Task: estimate the MPB, on r²SCAN with the gap of HSE06 result for orthorhombic GaLaO4Sr [Cmcm, #63].
Answer: minimum pitch between two waveguides at 450 nm 795 nm

Task: estimate the MPB, on r²SCAN with the gap of HSE06 result for triclinic CsS3Sn [P-1, #2].
Answer: minimum pitch between two waveguides at 450 nm 563 nm

Task: estimate the MPB, on r²SCAN with the gap of HSE06 result for trigonal IInO6Pb [P312, #149].
Answer: minimum pitch between two waveguides at 450 nm 716 nm

Q: What does MPB, on r²SCAN with the gap of HSE06 give for orthorhombic Al2GeMgN4 [Pmn21, #31]?
A: The minimum pitch between two waveguides at 450 nm is 745 nm.